Computed values

With r²SCAN, we obtain for Al4Os5 (space group No. 139) a ρ_calc of 14.42 g/cm³, a formation energy with respect to competing phases of 50 meV atom⁻¹, an energy of cohesion of 6.48 eV atom⁻¹ and a Fermi-level density of states of 0.56 per eV per atom.
With r²SCAN, we obtain for CsNaH2 (space group C2/c) a mean atomic volume of 24.6 Å^3/atom.